First-principles data

| Crystal | System | Functional | Remark | Result |
|---|---|---|---|---|
| added fluorine atom in amorphous W4N | averaged over structural models | r²SCAN | not checked against measurements; a most stable site has a host atom moved to another place, and a lower one may have been missed; the glass itself settled at a site, which makes this unsure; a cell of the glass isn't fully settled; a learned potential made the glass | zero-point correction to the solution energy at the most stable site (from F2 gas) 0.03 eV |
| added hydrogen atom in amorphous Ta4N | averaged over structural models | r²SCAN | not checked against measurements; a learned potential made the glass | zero-point correction to the solution energy at the most stable site (from H2 gas) 0.07 eV; zero-point correction to the activation energy of permeation (from H2 gas) 0.05 eV; zero-point correction to the activation energy of diffusion -0.01 eV |